DFT results

[LDA] beta-Ge3N4 in P63/m: mh* (harmonic average over directions) = 1.764 m_e
[PBEsol] orthorhombic KLaZr₂O₆ in No. 38: mh* (harmonic average over directions) = 1.422 m_e
[PBEsol] rhombohedral aluminum selenide in No. 146 (remark: doubtful): mh* (harmonic average over directions) = 1.105 m_e
[r2SCAN] monoclinic Pb₂ZnO₃ in No. 12, in the Sn₂ZnO₃ lattice: mh* (harmonic average over directions) = 0.913 m_e
[PBE] rhombohedral BiIn₃O₆ in No. 146: mh* (harmonic average over directions) = 2.465 m_e
[r2SCAN] Cs3LuBr6 in Fm-3m, at 0.5 GPa (remark: doubtful): mh* (harmonic average over directions) = 2.529 m_e
[TASK] CaMgAsI in Pmm2 (remark: doubtful): mh* (harmonic average over directions) = 2.041 m_e
[non-SCC DFTB+LJ (tight binding)] h-boron nitride in No. 194, uniaxial strain ∥ [0001]: +0.75% (remark: doubtful): mh* (harmonic average over directions) = 0.953 m_e
[r2SCAN] orthorhombic Cd₂ZnSeTe₂ in No. 44, +3% (100) biaxial strain: mh* (harmonic average over directions) = 0.195 m_e, ΔE vs. the undeformed cell = 13.07 meV/atom, average in-plane stress (tensile positive) = 2.350 GPa
[mBJ] rhombohedral HfSn₃S₈ in No. 166: mh* (harmonic average over directions) = 1.323 m_e
[mBJ] tetragonal MgLaLuO₄ in No. 107 (remark: doubtful): mh* (harmonic average over directions) = 2.496 m_e
[LDA] ZrPI, two-dimensional structure, in-plane strain: +1%, biaxial: mh* (harmonic average over directions) = 0.323 m_e, ΔE vs. the undeformed cell = 1.833 meV/atom, avg. in-plane σ2D (tension > 0) = 0.685 N/m
[AM05] tetragonal ordered Ga₀.₂Al₀.₈As in No. 82: mh* (harmonic average over directions) = 0.195 m_e
[PBE] orthorhombic Cs₂BaSi₄ in No. 46 (remark: doubtful): mh* (harmonic average over directions) = 1.339 m_e
[PBE] tetragonal YBi₂O₄Cl in No. 123, uniaxial strain ∥ [001]: +1.5% (remark: doubtful): mh* (harmonic average over directions) = 1.043 m_e
[GLLB-SC] trigonal TiSiC₂ in No. 156, +1.2% (0001) biaxial strain: mh* (harmonic average over directions) = 0.510 m_e
[PBEsol] rhombohedral ordered Sn₀.₂Si₀.₈C in No. 160: mh* (harmonic average over directions) = 0.595 m_e
[PBEsol] monoclinic ordered AlP₀.₂₅As₀.₇₅ in No. 8, in the Ga₄PAs₃ lattice: mh* (harmonic average over directions) = 0.324 m_e
[PBE] tetragonal BaPbW₂O₈ in No. 82: mh* (harmonic average over directions) = 2.739 m_e
[PBE] Y4PO4Cl in C2/m (remark: doubtful): mh* (harmonic average over directions) = 0.403 m_e
[r2SCAN] trigonal Pb₆SeTe₅ in No. 164, uniaxial strain ∥ [11-20]: -2% (remark: doubtful): mh* (harmonic average over directions) = 0.129 m_e
[PBEsol] tetragonal Na₃CuO₃ in No. 136, (110)-plane biaxial strain: +1.5%, cell clamped out of plane (remark: doubtful): mh* (harmonic average over directions) = 8.359 m_e
[r²SCAN+rVV10] trigonal Ga₂ScBN₄ in No. 156: mh* (harmonic average over directions) = 0.693 m_e
[PBEsol] CdAl2O4 in Fd-3m, on the lattice of CdGa2O4: mh* (harmonic average over directions) = 1.148 m_e
[r2SCAN] tetragonal potassium tetrafluoroscandate in No. 119 (remark: doubtful): mh* (harmonic average over directions) = 3.845 m_e
[PBEsol] monoclinic NbVMoO₈ in No. 8, uniaxial strain ∥ [001]: -1%: mh* (harmonic average over directions) = 2.126 m_e, ΔE vs. the undeformed cell = 0.596 meV/atom, uniaxial stress (tension positive) = -1.064 GPa
[LAK] orthorhombic NaLaZr₂O₆ in No. 51, +3.6% (010) biaxial strain (remark: doubtful): mh* (harmonic average over directions) = 4.592 m_e
[PBEsol] monoclinic SnSi₂O₆ in No. 5 (remark: doubtful): mh* (harmonic average over directions) = 3.030 m_e
[PBE] Al3BAs4 in Cm: mh* (harmonic average over directions) = 0.197 m_e
[PBE] rhombohedral LiAgNb₂O₆ in No. 146, +3.6% (0001) biaxial strain (remark: doubtful): mh* (harmonic average over directions) = 2.673 m_e
[r2SCAN] SnSi3O8 in C2 (remark: doubtful): mh* (harmonic average over directions) = 4.275 m_e
[r2SCAN] trigonal WMoSe₂Te₂ in No. 156, +2.25% (0001) biaxial strain: mh* (harmonic average over directions) = 0.816 m_e